crystal & symmetry & case & theory & remark & surface energy σ [J m-2] \\
\hline
orthorhombic In3B2PAs4(010) surface & Imm2 & 7.6 Å thick film & PBEsol & - & 0.52 \\
tetragonal EuMoO4(001) surface & I4_1/a & 8.6 Å thick film & PET-OMat-S (machine-learned potential) & - & 0.33 \\
tetragonal Ca4AuZn(101) surface & P4/mmm & 10.5 Å thick film & r2SCAN+D3(BJ)-ATM & - & 0.95 \\
monoclinic Ni8Cu3(100) surface & C2/m & 7.5 Å thick film & EAM (force field) & - & 3.24 \\
monoclinic TlNbOF4(100) surface & C2 & 9.3 Å thick film & r2SCAN & - & 0.09 \\
trigonal Co2NiCu(11-20) surface & P3m1 & 4.9 Å thick film & PBEsol & - & 2.66 \\
MoRh2Zn & P4/mmm & (110) surface, 5.9 Å film & r2SCAN & - & 2.49 \\
orthorhombic AgF2(010) surface & Pbcn & 10.6 Å thick film & HSE06 & doubtful: it includes the strain energy of another functional's geometry & 0.80 \\
monoclinic TiSiGe(001) surface & P2/c & 8.4 Å thick film & PET-MAD-S 1.6 (machine-learned potential) & - & 1.72 \\
rhombohedral Co3Ag2Cu2(11-20) surface & R3m & 6.5 Å thick film & MACE-MPA-0 (machine-learned potential) & - & 1.23 \\
rhombohedral RuRh2Co(11-20) surface & R-3m & 5.3 Å thick film & MACE-MPA-0 (machine-learned potential) & - & 2.39 \\
CuSn2As3 & Cc & (010) surface, 12.4 Å film & r2SCAN & - & 0.65 \\